Ca8PdAu2 (C2/m) was studied in r2SCAN, where its shortest Ca–Au distance equals 3.01 Å and its shortest Ca–Pd distance equals 3.02 Å. Within r2SCAN, WLa2O6 (#19) is found to have a shortest W–O distance of 1.86 Å and a shortest La–O distance of 2.36 Å. PtNiGe2 (#11) was studied in r2SCAN, where its shortest Ni–Ge distance equals 2.33 Å and its shortest Pt–Ge distance equals 2.49 Å. K2GeSeS2 (C2/m) was studied in r²SCAN+rVV10, where its shortest Ge–S distance equals 2.16 Å, its shortest Ge–Se distance equals 2.29 Å and its shortest K–S distance equals 3.09 Å. Ga6Ni4Ba (#187) was studied in r2SCAN, where its shortest Ni–Ga distance equals 2.45 Å, its nearest-neighbour spacing d(Ni–Ni) equals 2.47 Å and its shortest Ba–Ga distance equals 3.20 Å. Within r2SCAN, OsPtBaO6 (#149) is found to have a shortest Os–O distance of 1.93 Å, a shortest Pt–O distance of 2.00 Å and a shortest Ba–O distance of 2.68 Å. Rb2AgU3Se8 (Cm) was studied in r²SCAN+rVV10, where its shortest Ag–Se distance equals 2.67 Å, its shortest U–Se distance equals 2.78 Å and its shortest Rb–Se distance equals 3.37 Å. Within r2SCAN, Ga16Os7Zr6 (#225) is found to have a shortest Os–Ga distance of 2.53 Å and a shortest Zr–Ga distance of 2.82 Å. Within r2SCAN, Sr2YTcO6 (P21/c) is found to have a shortest Tc–O distance of 1.94 Å, a shortest Y–O distance of 2.20 Å and a shortest Sr–O distance of 2.54 Å. Co4GeB (#62) was studied in r2SCAN, where its shortest Co–B distance equals 2.02 Å and its shortest Co–Ge distance equals 2.32 Å. MnMg2SrH8 (#164) was studied in r2SCAN, where its shortest Mn–H distance equals 1.61 Å, its shortest Mg–H distance equals 1.90 Å and its shortest Sr–H distance equals 2.68 Å. Within r2SCAN, RhRuFeSi (#216) is found to have a shortest Fe–Ru distance of 2.55 Å, a shortest Rh–Si distance of 2.55 Å and a shortest Ru–Si distance of 2.55 Å.